Calculated properties

InAlP2 (space group P-4m2), Er on In's site by r2SCAN meta-GGA → nearest-neighbour Er–P distance, charge state 0 2.65 angstrom, Er off-site displacement, q = 0 0.02 angstrom